Relaxed structures from a DFT study of F at the Σ7 (321)[-111] symmetric tilt grain boundary in fcc Cu

They can include metastable forms and reference structures, such as a clean host or a free molecule. Learned potentials proposed many of the starting structures, and made any amorphous part.

A periodic cell (199 Cu and 1 F atoms), relaxed in r2SCAN with the first 32 atoms held:
200
Lattice="8.2576 -3.8621 0 8.2576 7.7243 0 0 0 24.3917" pbc="T T T"
Cu 5.228 -0.902 0.662
Cu 3.164 2.96 0.662
Cu 9.357 2.96 0.662
Cu 7.293 6.822 0.662
Cu 3.298 0.558 1.048
Cu 9.491 0.558 1.048
Cu 7.427 4.42 1.048
Cu 13.62 4.42 1.048
Cu 9.492 -2.159 1.667
Cu 7.427 1.703 1.667
Cu 13.621 1.704 1.667
Cu 11.556 5.566 1.667
Cu 7.43 -0.774 1.836
Cu 5.365 3.088 1.836
Cu 11.559 3.088 1.836
Cu 9.494 6.95 1.836
Cu 4.968 -0.919 22.712
Cu 11.162 -0.919 22.712
Cu 9.097 2.943 22.712
Cu 15.29 2.943 22.712
Cu 6.919 -2.384 23.582
Cu 4.854 1.478 23.582
Cu 11.048 1.478 23.582
Cu 8.983 5.34 23.582
Cu 0.879 0.191 23.867
Cu 7.073 0.191 23.867
Cu 5.008 4.053 23.867
Cu 11.202 4.053 23.867
Cu 2.865 -1.233 23.986
Cu 9.059 -1.233 23.986
Cu 6.994 2.629 23.986
Cu 13.188 2.629 23.986
Cu 7.431 -3.177 2.503
Cu 5.368 0.684 2.5
Cu 11.559 0.685 2.499
Cu 9.495 4.547 2.502
Cu 5.386 -1.777 3.01
Cu 3.321 2.085 3.007
Cu 9.513 2.083 3.007
Cu 7.449 5.948 3.007
Cu 3.287 -0.408 3.415
Cu 9.479 -0.41 3.417
Cu 7.414 3.452 3.415
Cu 13.608 3.454 3.418
Cu 5.363 4.787 3.949
Cu 11.557 4.787 3.949
Cu 1.237 0.926 3.953
Cu 7.431 0.924 3.954
Cu 7.438 -1.524 4.387
Cu 5.375 2.338 4.378
Cu 11.565 2.337 4.38
Cu 9.502 6.203 4.38
Cu 5.36 -0.132 4.893
Cu 11.55 -0.136 4.888
Cu 9.483 3.723 4.891
Cu 15.679 3.728 4.894
Cu 3.301 1.242 5.369
Cu 9.493 1.234 5.374
Cu 7.425 5.101 5.366
Cu 13.622 5.103 5.372
Cu 3.295 -1.239 5.81
Cu 9.489 -1.243 5.822
Cu 7.423 2.614 5.818
Cu 13.615 2.617 5.816
Cu 1.232 0.132 6.326
Cu 7.432 0.123 6.33
Cu 5.361 3.983 6.313
Cu 11.55 3.984 6.314
Cu 7.421 -2.342 6.814
Cu 5.359 1.519 6.806
Cu 11.548 1.514 6.8
Cu 9.481 5.383 6.787
Cu 5.364 -0.943 7.267
Cu 3.296 2.914 7.263
Cu 9.483 2.897 7.272
Cu 7.42 6.772 7.271
Cu 7.419 4.266 7.747
Cu 3.294 0.42 7.753
Cu 9.493 0.407 7.78
Cu 13.613 4.27 7.752
Cu 9.482 -2.053 8.211
Cu 7.421 1.779 8.205
Cu 13.612 1.777 8.189
Cu 11.548 5.658 8.171
Cu 7.434 -0.7 8.745
Cu 11.551 3.148 8.706
Cu 5.361 3.153 8.717
Cu 9.483 7.026 8.715
Cu 7.393 -3.148 9.245
Cu 11.536 0.714 9.242
Cu 9.47 4.583 9.176
Cu 5.332 0.726 9.254
Cu 5.367 -1.741 9.598
Cu 3.293 2.135 9.607
Cu 7.44 5.961 9.615
Cu 9.507 2.091 9.653
Cu 3.271 -0.458 10.116
Cu 7.418 3.385 10.132
Cu 13.614 3.38 10.117
Cu 9.47 -0.415 10.233
Cu 1.197 0.967 10.516
Cu 5.35 4.797 10.526
Cu 11.557 4.823 10.487
Cu 7.398 0.963 10.558
Cu 11.652 2.392 11.309
Cu 7.489 -1.465 11.363
Cu 5.434 2.398 11.381
Cu 9.587 6.303 11.41
Cu 9.508 3.81 11.494
Cu 5.255 -0.18 11.668
Cu 11.452 -0.139 11.704
Cu 15.605 3.669 11.666
Cu 3.283 1.266 11.787
Cu 7.452 5.082 11.824
Cu 13.642 5.106 11.788
Cu 9.44 1.357 11.957
Cu 11.319 4.829 12.832
Cu 0.946 0.841 12.854
Cu 7.121 0.811 12.885
Cu 5.079 4.749 12.87
Cu 9.093 -0.636 13.165
Cu 6.983 3.23 13.235
Cu 13.192 3.291 13.206
Cu 2.914 -0.523 13.269
F 9.394 2.628 13.575
Cu 4.974 -1.691 13.868
Cu 2.886 2.134 13.883
Cu 6.991 6.035 13.873
Cu 7.007 -3.096 14.034
Cu 9.061 4.747 13.951
Cu 11.155 0.707 14.089
Cu 4.956 0.774 14.056
Cu 7.037 -0.703 14.719
Cu 4.962 3.164 14.714
Cu 11.169 3.179 14.69
Cu 9.076 7.046 14.721
Cu 9.059 -2.092 15.198
Cu 6.994 1.754 15.203
Cu 13.176 1.779 15.206
Cu 11.124 5.633 15.192
Cu 2.903 0.405 15.636
Cu 9.091 0.402 15.564
Cu 7.03 4.265 15.591
Cu 13.217 4.264 15.598
Cu 9.062 2.9 16.102
Cu 4.951 -0.932 16.153
Cu 11.141 -0.922 16.156
Cu 15.264 2.933 16.158
Cu 7 -2.348 16.58
Cu 4.936 1.525 16.592
Cu 11.125 1.522 16.572
Cu 9.067 5.361 16.554
Cu 0.824 0.133 17.091
Cu 7.028 0.134 17.083
Cu 4.959 4.005 17.093
Cu 11.14 3.985 17.067
Cu 7.019 2.628 17.549
Cu 2.88 -1.245 17.563
Cu 9.077 -1.24 17.563
Cu 13.206 2.626 17.571
Cu 2.884 1.249 18.02
Cu 9.087 1.246 17.988
Cu 7.02 5.111 18.009
Cu 13.205 5.103 18.009
Cu 4.949 -0.119 18.511
Cu 11.145 -0.116 18.519
Cu 9.082 3.738 18.492
Cu 15.271 3.744 18.52
Cu 7.022 -1.51 18.994
Cu 4.962 2.352 18.997
Cu 11.155 2.35 18.998
Cu 9.085 6.208 18.988
Cu 9.081 -2.907 19.463
Cu 7.021 0.961 19.452
Cu 13.214 0.959 19.465
Cu 11.146 4.813 19.454
Cu 2.885 -0.401 19.948
Cu 9.081 -0.393 19.945
Cu 7.021 3.466 19.941
Cu 13.21 3.465 19.955
Cu 4.959 -1.772 20.381
Cu 2.898 2.091 20.386
Cu 9.092 2.092 20.374
Cu 7.027 5.953 20.385
Cu 7.016 -3.138 20.912
Cu 4.953 0.721 20.908
Cu 11.146 0.723 20.912
Cu 9.082 4.58 20.9
Cu 7.043 -0.702 21.442
Cu 4.982 3.157 21.445
Cu 11.174 3.157 21.447
Cu 9.108 7.018 21.445
Cu 9.073 -2.095 21.794
Cu 7.012 1.766 21.791
Cu 13.204 1.764 21.797
Cu 11.137 5.625 21.793
Cu 2.898 0.498 22.328
Cu 9.092 0.498 22.325
Cu 7.03 4.359 22.325
Cu 13.219 4.361 22.33

A periodic cell (200 Cu and 1 F atoms), relaxed in r2SCAN with the first 32 atoms held:
201
Lattice="8.2576 -3.8621 0 8.2576 7.7243 0 0 0 24.3917" pbc="T T T"
Cu 5.228 -0.902 0.662
Cu 3.164 2.96 0.662
Cu 9.357 2.96 0.662
Cu 7.293 6.822 0.662
Cu 3.298 0.558 1.048
Cu 9.491 0.558 1.048
Cu 7.427 4.42 1.048
Cu 13.62 4.42 1.048
Cu 9.492 -2.159 1.667
Cu 7.427 1.703 1.667
Cu 13.621 1.704 1.667
Cu 11.556 5.566 1.667
Cu 7.43 -0.774 1.836
Cu 5.365 3.088 1.836
Cu 11.559 3.088 1.836
Cu 9.494 6.95 1.836
Cu 4.968 -0.919 22.712
Cu 11.162 -0.919 22.712
Cu 9.097 2.943 22.712
Cu 15.29 2.943 22.712
Cu 6.919 -2.384 23.582
Cu 4.854 1.478 23.582
Cu 11.048 1.478 23.582
Cu 8.983 5.34 23.582
Cu 0.879 0.191 23.867
Cu 7.073 0.191 23.867
Cu 5.008 4.053 23.867
Cu 11.202 4.053 23.867
Cu 2.865 -1.233 23.986
Cu 9.059 -1.233 23.986
Cu 6.994 2.629 23.986
Cu 13.188 2.629 23.986
Cu 7.429 -3.174 2.487
Cu 5.363 0.691 2.487
Cu 11.557 0.688 2.49
Cu 9.492 4.552 2.49
Cu 5.38 -1.77 2.995
Cu 3.317 2.089 3.003
Cu 9.51 2.092 2.994
Cu 7.446 5.95 2.999
Cu 3.281 -0.402 3.406
Cu 9.475 -0.402 3.405
Cu 7.41 3.458 3.405
Cu 13.604 3.46 3.401
Cu 1.232 0.931 3.946
Cu 7.423 0.934 3.937
Cu 5.358 4.79 3.941
Cu 11.55 4.795 3.938
Cu 7.432 -1.515 4.356
Cu 5.367 2.345 4.371
Cu 11.561 2.347 4.359
Cu 9.494 6.208 4.368
Cu 5.347 -0.122 4.868
Cu 11.542 -0.126 4.876
Cu 9.477 3.738 4.874
Cu 15.673 3.736 4.868
Cu 9.486 1.256 5.343
Cu 13.61 5.113 5.34
Cu 3.293 1.249 5.363
Cu 7.419 5.108 5.352
Cu 3.28 -1.232 5.797
Cu 9.478 -1.233 5.797
Cu 7.415 2.63 5.797
Cu 13.608 2.629 5.787
Cu 1.226 0.134 6.308
Cu 7.415 0.141 6.285
Cu 5.35 3.994 6.306
Cu 11.541 4 6.293
Cu 7.406 -2.33 6.757
Cu 5.346 1.531 6.794
Cu 11.544 1.54 6.769
Cu 9.469 5.394 6.786
Cu 5.337 -0.933 7.225
Cu 3.282 2.926 7.248
Cu 9.477 2.93 7.247
Cu 7.416 6.786 7.231
Cu 3.286 0.419 7.747
Cu 9.482 0.438 7.705
Cu 7.407 4.284 7.732
Cu 13.597 4.286 7.705
Cu 9.466 -2.063 8.168
Cu 7.409 1.809 8.165
Cu 13.607 1.812 8.157
Cu 11.519 5.666 8.167
Cu 7.4 -0.671 8.64
Cu 5.348 3.172 8.714
Cu 11.54 3.184 8.687
Cu 9.479 7.043 8.712
Cu 7.383 -3.154 9.159
Cu 5.328 0.736 9.239
Cu 11.539 0.757 9.178
Cu 9.433 4.597 9.217
Cu 5.314 -1.739 9.543
Cu 3.288 2.121 9.574
Cu 9.498 2.137 9.595
Cu 7.418 6 9.574
Cu 9.479 -0.403 10.036
Cu 3.257 -0.443 10.136
Cu 7.412 3.419 10.102
Cu 13.586 3.432 10.086
Cu 1.167 0.988 10.54
Cu 7.416 0.991 10.499
Cu 11.469 4.824 10.495
Cu 5.354 4.858 10.492
Cu 7.353 -1.499 10.969
Cu 9.554 6.266 11.326
Cu 5.49 2.436 11.391
Cu 11.683 2.47 11.412
Cu 11.62 -0.079 11.533
Cu 5.253 -0.105 11.648
Cu 9.403 3.702 11.679
Cu 15.535 3.717 11.667
Cu 3.277 1.316 11.8
Cu 9.555 1.281 11.81
Cu 7.429 5.142 11.767
Cu 13.515 5.159 11.758
Cu 9.632 -1.004 12.442
Cu 1.01 0.536 12.899
Cu 7.13 1.065 12.864
Cu 11.295 4.697 12.864
Cu 5.12 4.789 12.862
F 7.691 -0.991 12.975
Cu 3.067 -0.626 13.191
Cu 13.317 3.334 13.254
Cu 7.086 3.381 13.285
Cu 5.02 -1.812 13.939
Cu 9.126 2.164 13.891
Cu 7.098 5.981 13.891
Cu 11.129 0.667 13.985
Cu 2.97 2.03 13.97
Cu 5.017 0.692 14.114
Cu 9.149 4.609 14.093
Cu 7.081 -3.207 14.2
Cu 11.215 3.107 14.694
Cu 5.004 3.151 14.693
Cu 9.156 6.965 14.825
Cu 7.025 -0.685 14.872
Cu 9.135 -2.119 15.213
Cu 13.234 1.737 15.2
Cu 7.055 1.782 15.237
Cu 11.181 5.582 15.225
Cu 9.152 0.395 15.624
Cu 2.956 0.337 15.668
Cu 13.266 4.209 15.676
Cu 7.079 4.258 15.658
Cu 4.985 -0.975 16.207
Cu 11.191 -0.944 16.17
Cu 9.135 2.912 16.174
Cu 15.316 2.886 16.204
Cu 7.061 -2.373 16.631
Cu 4.986 1.503 16.591
Cu 11.186 1.493 16.58
Cu 9.121 5.343 16.643
Cu 0.868 0.118 17.138
Cu 7.064 0.135 17.136
Cu 5.003 3.972 17.097
Cu 11.196 3.96 17.108
Cu 2.921 -1.27 17.601
Cu 9.12 -1.246 17.569
Cu 7.057 2.615 17.598
Cu 13.246 2.585 17.593
Cu 2.929 1.232 18.035
Cu 9.128 1.236 18.034
Cu 7.054 5.084 18.055
Cu 13.246 5.078 18.051
Cu 4.981 -0.132 18.54
Cu 11.183 -0.132 18.527
Cu 9.116 3.723 18.544
Cu 15.302 3.725 18.549
Cu 7.054 -1.522 19.023
Cu 4.993 2.336 19.012
Cu 11.185 2.331 19.013
Cu 9.115 6.2 19.032
Cu 9.111 -2.91 19.48
Cu 7.05 0.947 19.484
Cu 13.24 0.934 19.482
Cu 11.172 4.799 19.484
Cu 2.911 -0.406 19.971
Cu 9.109 -0.407 19.958
Cu 13.231 3.446 19.975
Cu 7.043 3.452 19.981
Cu 4.981 -1.781 20.399
Cu 2.922 2.084 20.394
Cu 9.115 2.081 20.399
Cu 7.044 5.942 20.405
Cu 7.034 -3.145 20.926
Cu 4.97 0.716 20.922
Cu 11.163 0.715 20.919
Cu 9.097 4.579 20.928
Cu 7.059 -0.712 21.459
Cu 4.994 3.147 21.461
Cu 11.185 3.148 21.461
Cu 9.122 7.016 21.462
Cu 9.087 -2.1 21.802
Cu 7.022 1.755 21.806
Cu 13.21 1.754 21.806
Cu 11.149 5.621 21.804
Cu 2.906 0.499 22.337
Cu 9.1 0.495 22.332
Cu 7.032 4.361 22.343
Cu 13.226 4.36 22.337

A periodic cell (199 Cu and 1 F atoms), relaxed in r2SCAN with the first 32 atoms held:
200
Lattice="8.2576 -3.8621 0 8.2576 7.7243 0 0 0 24.3917" pbc="T T T"
Cu 5.228 -0.902 0.662
Cu 3.164 2.96 0.662
Cu 9.357 2.96 0.662
Cu 7.293 6.822 0.662
Cu 3.298 0.558 1.048
Cu 9.491 0.558 1.048
Cu 7.427 4.42 1.048
Cu 13.62 4.42 1.048
Cu 9.492 -2.159 1.667
Cu 7.427 1.703 1.667
Cu 13.621 1.704 1.667
Cu 11.556 5.566 1.667
Cu 7.43 -0.774 1.836
Cu 5.365 3.088 1.836
Cu 11.559 3.088 1.836
Cu 9.494 6.95 1.836
Cu 4.968 -0.919 22.712
Cu 11.162 -0.919 22.712
Cu 9.097 2.943 22.712
Cu 15.29 2.943 22.712
Cu 6.919 -2.384 23.582
Cu 4.854 1.478 23.582
Cu 11.048 1.478 23.582
Cu 8.983 5.34 23.582
Cu 0.879 0.191 23.867
Cu 7.073 0.191 23.867
Cu 5.008 4.053 23.867
Cu 11.202 4.053 23.867
Cu 2.865 -1.233 23.986
Cu 9.059 -1.233 23.986
Cu 6.994 2.629 23.986
Cu 13.188 2.629 23.986
Cu 7.428 -3.181 2.498
Cu 5.366 0.683 2.5
Cu 11.56 0.684 2.504
Cu 9.496 4.543 2.499
Cu 5.382 -1.783 3.008
Cu 3.319 2.084 3.008
Cu 9.516 2.083 3.011
Cu 7.447 5.943 3.006
Cu 3.285 -0.413 3.415
Cu 9.478 -0.411 3.416
Cu 7.415 3.449 3.415
Cu 13.605 3.448 3.418
Cu 1.232 0.919 3.944
Cu 7.427 0.923 3.945
Cu 5.364 4.786 3.954
Cu 11.556 4.779 3.953
Cu 7.433 -1.532 4.374
Cu 5.372 2.336 4.383
Cu 11.567 2.333 4.393
Cu 9.5 6.192 4.372
Cu 5.35 -0.143 4.888
Cu 11.549 -0.138 4.897
Cu 9.487 3.72 4.896
Cu 15.674 3.718 4.886
Cu 3.293 1.23 5.363
Cu 9.493 1.233 5.375
Cu 7.428 5.092 5.365
Cu 13.614 5.089 5.375
Cu 3.287 -1.258 5.815
Cu 9.482 -1.258 5.809
Cu 7.423 2.613 5.818
Cu 13.616 2.613 5.829
Cu 1.227 0.109 6.305
Cu 7.417 0.112 6.294
Cu 5.362 3.988 6.329
Cu 11.559 3.974 6.339
Cu 7.409 -2.363 6.793
Cu 5.346 1.511 6.798
Cu 11.552 1.514 6.827
Cu 9.485 5.365 6.801
Cu 5.341 -0.964 7.261
Cu 3.287 2.899 7.259
Cu 9.499 2.905 7.278
Cu 7.418 6.756 7.261
Cu 3.285 0.4 7.742
Cu 9.48 0.386 7.738
Cu 7.433 4.265 7.756
Cu 13.614 4.262 7.788
Cu 9.455 -2.102 8.189
Cu 7.409 1.762 8.17
Cu 13.619 1.801 8.221
Cu 11.54 5.633 8.202
Cu 7.393 -0.714 8.674
Cu 5.351 3.154 8.715
Cu 9.479 6.993 8.69
Cu 11.587 3.151 8.779
Cu 7.38 -3.171 9.239
Cu 5.321 0.709 9.239
Cu 11.53 0.704 9.248
Cu 9.505 4.562 9.268
Cu 5.342 -1.751 9.622
Cu 3.282 2.105 9.59
Cu 9.492 2.078 9.588
Cu 7.451 5.953 9.62
Cu 3.275 -0.476 10.123
Cu 9.473 -0.458 10.069
Cu 7.426 3.36 10.084
Cu 13.674 3.47 10.294
Cu 1.219 0.838 10.502
Cu 7.376 0.947 10.511
Cu 5.36 4.822 10.518
Cu 11.632 4.82 10.577
Cu 5.461 2.427 11.392
Cu 11.666 2.392 11.37
Cu 9.643 6.189 11.388
F 8.303 -1.424 11.625
Cu 9.487 3.659 11.649
Cu 11.511 -0.158 11.671
Cu 5.239 -0.119 11.662
Cu 15.742 3.452 11.746
Cu 6.283 -2.282 11.755
Cu 3.282 1.281 11.784
Cu 9.521 1.256 11.786
Cu 7.478 4.97 11.798
Cu 1.001 0.853 12.911
Cu 7.102 0.97 12.869
Cu 13.332 0.982 12.859
Cu 13.365 3.498 12.946
Cu 11.255 4.759 12.88
Cu 2.928 -0.558 13.22
Cu 6.975 3.324 13.331
Cu 9.104 -0.462 13.36
Cu 4.991 -1.754 13.706
Cu 9.069 2.143 13.868
Cu 2.896 2.163 13.878
Cu 7.021 6.003 13.858
Cu 11.149 0.771 14.05
Cu 7.054 -3.133 14.115
Cu 4.944 0.754 14.055
Cu 9.075 4.605 14.054
Cu 6.999 -0.691 14.684
Cu 4.935 3.201 14.703
Cu 11.176 3.17 14.653
Cu 9.094 7.016 14.71
Cu 9.064 -2.081 15.226
Cu 6.985 1.773 15.232
Cu 13.197 1.829 15.161
Cu 11.149 5.642 15.182
Cu 13.235 4.282 15.548
Cu 2.897 0.414 15.615
Cu 7.028 4.286 15.64
Cu 9.081 0.417 15.652
Cu 4.948 -0.936 16.084
Cu 9.091 2.945 16.14
Cu 11.14 -0.917 16.16
Cu 15.278 2.935 16.155
Cu 7.007 -2.331 16.586
Cu 4.933 1.53 16.576
Cu 11.146 1.539 16.562
Cu 9.086 5.391 16.579
Cu 0.832 0.14 17.095
Cu 7.01 0.134 17.092
Cu 4.959 4.021 17.078
Cu 11.166 4.005 17.059
Cu 13.216 2.642 17.548
Cu 2.893 -1.229 17.552
Cu 9.078 -1.229 17.583
Cu 7.018 2.634 17.572
Cu 2.888 1.256 18.015
Cu 9.086 1.259 18.015
Cu 7.026 5.118 18.023
Cu 13.215 5.12 17.986
Cu 4.95 -0.117 18.493
Cu 11.147 -0.104 18.514
Cu 9.088 3.753 18.507
Cu 15.276 3.753 18.517
Cu 7.023 -1.505 19.004
Cu 4.96 2.361 18.991
Cu 11.158 2.363 18.987
Cu 9.094 6.221 19.001
Cu 11.154 4.827 19.448
Cu 9.085 -2.9 19.468
Cu 7.019 0.961 19.462
Cu 13.216 0.968 19.457
Cu 2.892 -0.392 19.946
Cu 13.214 3.474 19.943
Cu 9.083 -0.39 19.958
Cu 7.021 3.469 19.955
Cu 4.963 -1.767 20.376
Cu 2.9 2.098 20.384
Cu 9.094 2.098 20.381
Cu 7.029 5.959 20.385
Cu 7.018 -3.137 20.913
Cu 4.953 0.724 20.901
Cu 11.148 0.729 20.908
Cu 9.085 4.587 20.908
Cu 7.044 -0.702 21.448
Cu 4.981 3.161 21.442
Cu 11.176 3.163 21.44
Cu 9.112 7.022 21.447
Cu 9.075 -2.096 21.797
Cu 7.009 1.765 21.796
Cu 13.204 1.769 21.793
Cu 11.142 5.63 21.79
Cu 2.9 0.499 22.327
Cu 9.093 0.501 22.329
Cu 7.027 4.362 22.329
Cu 13.221 4.362 22.327

A slab (200 Cu and 1 F atoms), relaxed in r2SCAN with the first 32 atoms held:
201
Lattice="8.2576 -3.8621 0 8.2576 7.7243 0 0 0 36.37" pbc="T T F"
Cu 4.974 -0.899 16.291
Cu 11.168 -0.899 16.291
Cu 9.103 2.963 16.291
Cu 15.297 2.963 16.291
Cu 6.921 -2.365 17.173
Cu 4.856 1.497 17.173
Cu 11.05 1.497 17.173
Cu 8.985 5.359 17.173
Cu 0.884 0.216 17.443
Cu 7.078 0.216 17.443
Cu 5.014 4.078 17.443
Cu 11.207 4.078 17.443
Cu 2.869 -1.207 17.562
Cu 9.063 -1.207 17.562
Cu 6.998 2.655 17.562
Cu 13.192 2.655 17.562
Cu 5.237 -0.889 18.631
Cu 11.431 -0.889 18.631
Cu 9.366 2.973 18.631
Cu 15.559 2.973 18.631
Cu 3.312 0.571 19.028
Cu 9.506 0.571 19.028
Cu 7.441 4.433 19.028
Cu 13.635 4.433 19.028
Cu 9.502 -2.153 19.629
Cu 7.438 1.709 19.629
Cu 13.631 1.709 19.629
Cu 11.566 5.571 19.629
Cu 7.442 -0.772 19.793
Cu 5.377 3.09 19.793
Cu 11.571 3.09 19.793
Cu 9.506 6.952 19.793
Cu 9.111 -2.838 6.508
Cu 7.047 1.023 6.507
Cu 13.24 1.023 6.508
Cu 11.175 4.886 6.509
Cu 2.885 -0.371 6.9
Cu 9.078 -0.372 6.899
Cu 7.013 3.49 6.9
Cu 13.207 3.49 6.901
Cu 4.95 -1.743 7.309
Cu 2.885 2.119 7.309
Cu 9.079 2.119 7.309
Cu 7.014 5.981 7.31
Cu 7.003 -3.137 7.753
Cu 4.938 0.726 7.753
Cu 11.131 0.725 7.753
Cu 9.067 4.587 7.754
Cu 6.99 -0.688 8.221
Cu 4.925 3.174 8.221
Cu 11.118 3.174 8.222
Cu 9.054 7.036 8.221
Cu 9.06 -2.029 8.762
Cu 6.996 1.833 8.762
Cu 13.189 1.832 8.762
Cu 11.124 5.695 8.763
Cu 2.885 0.462 9.225
Cu 9.079 0.462 9.225
Cu 7.014 4.324 9.225
Cu 13.207 4.324 9.225
Cu 4.955 -0.917 9.695
Cu 11.148 -0.917 9.695
Cu 9.084 2.945 9.695
Cu 15.277 2.945 9.695
Cu 7.016 -2.301 10.171
Cu 4.952 1.561 10.172
Cu 11.145 1.561 10.172
Cu 9.08 5.423 10.172
Cu 0.827 0.167 10.641
Cu 7.021 0.167 10.642
Cu 4.956 4.029 10.642
Cu 11.149 4.029 10.643
Cu 2.895 -1.207 11.13
Cu 9.089 -1.207 11.129
Cu 7.024 2.655 11.129
Cu 13.217 2.654 11.129
Cu 2.896 1.279 11.597
Cu 9.089 1.279 11.597
Cu 7.024 5.141 11.597
Cu 13.218 5.141 11.597
Cu 4.959 -0.093 12.08
Cu 11.152 -0.093 12.08
Cu 9.088 3.769 12.08
Cu 15.281 3.769 12.08
Cu 7.031 -1.477 12.573
Cu 4.967 2.385 12.573
Cu 11.16 2.385 12.573
Cu 9.095 6.248 12.573
Cu 9.09 -2.875 13.032
Cu 7.026 0.987 13.033
Cu 13.219 0.986 13.033
Cu 11.155 4.849 13.033
Cu 2.896 -0.372 13.523
Cu 9.089 -0.372 13.523
Cu 7.025 3.49 13.523
Cu 13.218 3.49 13.523
Cu 4.97 -1.743 13.963
Cu 2.906 2.12 13.963
Cu 9.099 2.12 13.963
Cu 7.035 5.982 13.963
Cu 7.026 -3.117 14.481
Cu 4.962 0.745 14.481
Cu 11.155 0.745 14.481
Cu 9.091 4.607 14.481
Cu 7.052 -0.682 15.019
Cu 4.987 3.18 15.021
Cu 11.181 3.18 15.02
Cu 9.116 7.042 15.019
Cu 9.081 -2.076 15.37
Cu 7.017 1.786 15.37
Cu 13.21 1.786 15.37
Cu 11.146 5.648 15.371
Cu 2.907 0.519 15.897
Cu 9.1 0.519 15.898
Cu 7.036 4.381 15.897
Cu 13.23 4.381 15.898
Cu 7.443 -3.176 20.478
Cu 5.379 0.687 20.478
Cu 11.572 0.688 20.48
Cu 9.507 4.549 20.479
Cu 5.394 -1.773 20.981
Cu 3.331 2.09 20.981
Cu 9.525 2.09 20.979
Cu 7.458 5.952 20.98
Cu 3.295 -0.411 21.389
Cu 9.49 -0.41 21.391
Cu 7.424 3.452 21.386
Cu 13.615 3.452 21.388
Cu 1.245 0.929 21.918
Cu 7.44 0.927 21.916
Cu 5.374 4.788 21.918
Cu 11.566 4.787 21.914
Cu 7.448 -1.521 22.345
Cu 5.383 2.342 22.349
Cu 9.511 6.205 22.346
Cu 11.576 2.339 22.357
Cu 5.364 -0.138 22.866
Cu 11.558 -0.138 22.872
Cu 9.492 3.722 22.867
Cu 15.684 3.723 22.867
Cu 3.307 1.237 23.337
Cu 9.503 1.237 23.336
Cu 7.434 5.096 23.335
Cu 13.626 5.097 23.337
Cu 3.3 -1.248 23.791
Cu 9.496 -1.247 23.797
Cu 7.43 2.615 23.788
Cu 13.62 2.612 23.791
Cu 1.237 0.126 24.29
Cu 7.433 0.125 24.286
Cu 5.366 3.986 24.294
Cu 11.559 3.988 24.291
Cu 7.43 -2.348 24.76
Cu 5.364 1.515 24.763
Cu 11.559 1.506 24.788
Cu 9.494 5.375 24.757
Cu 5.359 -0.973 25.245
Cu 9.492 2.89 25.249
Cu 7.426 6.747 25.245
Cu 3.299 2.889 25.261
Cu 3.294 0.403 25.723
Cu 9.494 0.404 25.723
Cu 7.425 4.26 25.724
Cu 13.618 4.258 25.719
Cu 9.488 -2.069 26.194
Cu 7.419 1.79 26.185
Cu 13.61 1.789 26.192
Cu 11.548 5.659 26.194
Cu 7.422 -0.689 26.669
Cu 5.356 3.175 26.678
Cu 11.554 3.174 26.675
Cu 9.491 7.031 26.67
Cu 7.419 -3.173 27.133
Cu 5.345 0.69 27.135
Cu 9.484 4.562 27.138
Cu 11.545 0.674 27.206
Cu 5.335 -1.811 27.599
Cu 3.268 2.06 27.645
Cu 9.462 2.069 27.605
Cu 7.398 5.922 27.608
Cu 9.456 -0.442 28.134
Cu 7.395 3.407 28.147
Cu 13.586 3.404 28.141
Cu 3.268 -0.437 28.164
Cu 7.399 0.947 28.596
Cu 1.208 0.952 28.588
Cu 5.337 4.815 28.612
Cu 11.536 4.824 28.608
Cu 7.421 -1.518 29.048
Cu 5.359 2.33 29.02
Cu 11.537 2.363 29.061
Cu 9.484 6.221 29.059
Cu 5.356 -0.162 29.447
Cu 9.48 3.744 29.466
Cu 15.674 3.722 29.462
Cu 11.534 -0.094 29.572
Cu 3.313 1.178 29.945
Cu 9.465 1.297 29.858
Cu 7.446 5.122 29.864
Cu 13.644 5.106 29.862
F 3.084 2.642 31.159
